Computed values

## ZrGeO4 (space group Cmmm), (010) plane strained biaxially by +1.6%
rigid-ion Morse (force field) results
energy relative to the unstrained structure: 12.54 meV per atom
average of the two in-plane principal stresses (tension taken as positive): 10.93 GPa

## SrCaPd2Zn (space group Imm2)
GGA-PBEsol results
compression modulus: 64 GPa

## NiCu2Sn (space group P4/mmm)
r²SCAN results
density of states N(E) averaged over approximately EF ± 0.2 eV: 0.414 states/eV per atom
average Fermi velocity: 7.605 10⁵ m/s
GH: 53.70 GPa
modulus of elasticity (Hill average): 143.6 GPa
elastic tensor component C11: 195.2 GPa
elastic tensor component C12: 139.6 GPa

## AlRhPdZn (space group F-43m)
r2SCAN+rVV10 results
computed energy gap: 0.00 eV

## Sc2S2Se (space group R-3m)
PET-OMat-S+D3(BJ) (machine-learned potential) results
GH: 24.31 GPa
modulus of elasticity (Hill average): 61.19 GPa
elastic tensor component C11: 115.5 GPa
elastic tensor component C12: 33.99 GPa
elastic tensor component C13: 15.33 GPa
elastic tensor component C33: 53.48 GPa

## Cs2CaICl3 (space group Immm)
GGA-PBEsol results
computed energy gap: 4.42 eV

## AgBO2 (space group C2/m)
HSE results
computed energy gap: 3.24 eV

## MgTl2SiTe4 (space group I-42m)
r²SCAN results
cell volume per atom: 32.5 Å³ per atom

## orthorhombic BaSi2, +1.5% axial strain along [001] at fixed cross-section
r²SCAN results
energy relative to the unstrained structure: 1.250 meV per atom
uniaxial stress σ (positive in tension): 0.881 GPa

## AgNb3O8 (space group C2/c)
r²SCAN results
electron band mass: 1.63 m_e

## Zn2GeTe4 (space group I-4)
SevenNet-l3i5 (machine-learned potential) results
elastic tensor component C44: 22.96 GPa
ν_VRH: 0.279
speed of sound (longitudinal, polycrystalline): 3.217 km s⁻¹
transverse wave speed cT in a polycrystalline solid: 1.781 km s⁻¹
ΘD (elastic): 188.0 K

## HRhO2 (space group Pmn21)
PBEsol+DMFT results
largest lasting magnetic moment of any d shell in the paramagnetic regime: 0.023 μB
instantaneous d-shell moment (maximum over sites): 1.006 μB

## Li3TaTe4 (space group P-43m)
GGA-PBEsol results
remark: without LO-TO splitting
ω_max(Γ): 367 1/cm

## Li2CdSiSe2STe (space group Cm), (001) plane strained biaxially by +2.4%
HSE results
computed energy gap: 2.29 eV

## Rh2SbAsSe2 (space group P21)
r²SCAN results
hole effective mass (harmonic mean over directions): 0.359 m_e
max. Γ phonon freq. (computed cell): 264.8 1/cm
excess enthalpy over a mechanical mixture of P213 RhSbSe and P213 RhAsSe: 26.29 meV per atom

## LaMnAsO6 (space group P312), constrained to the LaMnSbO6 lattice
r²SCAN results
lowest Γ-point phonon frequency excluding acoustic modes (imaginary reported as negative): 101.2 1/cm